DFT results

Task: estimate the ωB97X-D3(BJ) result for TS(Ga(CH<sub>3</sub>)<sub>3</sub> + Si<sub>2</sub>H<sub>6</sub> → Ga(SiH<sub>3</sub>)(CH<sub>3</sub>)<sub>2</sub> + SiH<sub>3</sub>CH<sub>3</sub>, gas-phase silylation) (reaction path with spin multiplicity 1).
Answer: Si-C distance (forming bond) 2.22 Å and Si-C Mayer bond order (forming bond) 0.58

Task: estimate the CCSD(T)//ωB97X-D3(BJ) result for gas-phase SnF<sub>3</sub>Br fragmenting into SnF<sub>2</sub>Br and atomic fluorine (remark: not checked against measurements).
Answer: bond dissociation energy at 0 K 4.68 eV

Task: estimate the LAK on r2SCAN geometries result for an O atom (bonded to 2 Ga and 2 Zn; 3.14 Å from the defect) at an O vacancy (charge 0; the missing O was bonded to 1 In and 3 Ga; nearest metals Ga at 1.8 Å, Ga at 2.3 Å, Ga at 2.3 Å, In at 2.4 Å and Ga at 3.6 Å) in InGaZnO<sub>4</sub> with an amorphous structure (remark: such values missed their lab check; a learned potential made the glass; it may ionize in a larger cell).
Answer: quadrupole coupling C_Q of ¹⁷O -4.09 MHz

Task: estimate the transition-state theory on optB88-vdW//r2SCAN+rVV10 result for the reaction O-H* + Ru(tmm)(CO)3 → O-Ru(CO)3(tmm·H)* (Ru(tmm)(CO)3 = tricarbonyl(trimethylenemethane)ruthenium) on wurtzite CoO(0001) with 5.7 bridging OH per nm² (a model of native cobalt oxide) (supercell area 1.40 nm², p<sub>gas</sub> = 10 Pa) (remark: r2SCAN+rVV10 missed its lab check on sticking probabilities; the product can fall back, so it assumes a further step that takes 1 s; the saddle may be that of another motion; this method nearly closes the oxide's gap; with estimated vibrations).
Answer: log10 of the net rate per site in s⁻¹, ignoring competing reactions (150 °C) -6.8, log10 of the net rate per site in s⁻¹, ignoring competing reactions (250 °C) -8.2, log10 of the net rate per site in s⁻¹, ignoring competing reactions (350 °C) -9.0 and log10 of the net rate per site in s⁻¹, ignoring competing reactions (450 °C) -9.7

Task: estimate the r2SCAN+rVV10 result for a wurtzite-phase Al<sub>0.67</sub>Sc<sub>0.33</sub>N (0001) layer between two grounded Co-terminated CoAl (001) contacts (8 cation planes thick, ordered alloy with zigzag chains of the rarer cation, CsCl-type CoAl strained to fit the film, abrupt single-domain model, at the interface that the polarization points away from) (remark: not checked against measurements).
Answer: areal density of contacts from the film's Sc to the electrode's Co 12.1 per nm², shortest length of contacts from the film's Sc to the electrode's Co 2.59 Å, mean length of contacts from the film's Sc to the electrode's Co 2.96 Å, areal density of contacts from the film's Sc to the electrode's Al 1.2 per nm², shortest length of contacts from the film's Sc to the electrode's Al 3.44 Å and mean length of contacts from the film's Sc to the electrode's Al 3.44 Å

Task: estimate the r2SCAN on HSE06 geometries result for the phosphorus vacancy in zincblende InP (charge +2, spin 1/2, about C3v symmetry, nucleus: P with 4 In at 2.51 to 2.59 Å, 5.05 Å from the atom with the most spin, mean of 3 alike) (remark: this charge is never the stable one).
Answer: net spin on the atom (in its Voronoi cell) 0.017 electrons

Q: What does PBEsol on HSE06 geometries give for an aluminum substitutional on silicon paired with a carbon substitutional on silicon in beta-Si<sub>3</sub>N<sub>4</sub> (charge 0, spin 1/2, about C1 symmetry, nucleus: Si with 4 N at 1.72 to 1.74 Å, 1.72 Å from the atom with the most spin, the higher in isotropic coupling's size of 2 such)?
A: The net spin on the atom (in its Voronoi cell) is 0.009 electrons.

Q: What does ωB97X-D3(BJ) give for gaseous NbF5(C2H4)⁻ (doublet, anion of: (ethylene)pentafluoroniobium)?
A: The shortest Nb-F distance (center to ligand) is 1.914 Å, the longest Nb-F distance (center to ligand) is 1.972 Å, the Nb-C distance (center to ligand) is 2.478 Å, the smallest C2H4-Nb-F angle is 80 degrees, the largest C2H4-Nb-F angle is 180 degrees and the smallest F-Nb-F angle is 86 degrees.

Q: What does scalar-relativistic MP2 give for a single gas-phase pair of neutral Ne and Al atoms (lowest state found, referenced to the free atoms) (remark: not checked against measurements)?
A: The interaction energy (2.6 Å apart) is 0.151 eV, the interaction energy (2.8 Å apart) is 0.077 eV and the interaction energy (3 Å apart) is 0.035 eV.

Task: estimate the PBEsol result for wurtzite Ga<sub>0.75</sub>Sc<sub>0.25</sub>N doped with 2.08% Y on the cation sites (σ = 0, single SQS configuration, Ga<sub>35</sub>Sc<sub>12</sub>YN<sub>48</sub>) (remark: the same calculation in r2SCAN+rVV10 missed its lab check).
Answer: optical permittivity perpendicular to c 6.21 and optical permittivity along c 6.39

Task: estimate the r2SCAN-D4//rev-vdW-DF2 result for solid Zr(C4H14NSi2)(OiPr)(C5H5)2 (C4H14NSi2 has SMILES C[SiH](C)[N-][SiH](C)C) (molecular solid, space group P21/c, 4 f.u. per primitive cell, ordered approximation to the disordered crystal) (remark: the same calculation in rev-vdW-DF2 missed its lab check on differences between like compounds).
Answer: static sublimation energy (no vibrations) 105.0 kJ/mol, sublimation enthalpy at 298 K (estimated as the static energy minus 2RT) 100.1 kJ/mol and D4 dispersion part of the static sublimation energy 74.5 kJ/mol

Q: What does r2SCAN-D4//ωB97X-D3(BJ) give for gaseous HfF4(OMe2) (name: (dimethyl ether)tetrafluorohafnium) (remark: not checked against measurements; the ion is at best metastable; a dipole-bound anion wouldn't show in this basis)?
A: The adiabatic electron affinity is -0.29 eV.